First-principles data

Within PBE+D3(BJ), the (11-20) surface of Al2PAs (R3m) (3.9 Å film) is found to have an ionization potential of 5.82 eV. Within DFT (PBE), a (11$\bar{2}$0)-oriented film of ordered Cd$_{0.5}$Zn$_{0.5}$O (thickness: approx. 8 Å, indexing: ordered cell, substitution: Hg for outermost Cd) is found to have an ionization potential of 6.05 eV. A (100)-oriented film of Ga$_2$O$_3$ (~12 Å thick) was studied in HSE06 hybrid DFT, where its ionization potential equals 8.25 eV. Within HSE06@PBE, a (110)-oriented zinc-blende GaP surface (7.7 Å slab) is found to have an ionization potential of 5.80 eV. In the lab, the (110) surface of GaP (F-43m) shows an ionisation energy of 5.98 eV (single crystal, (110) face, 1x1 surface).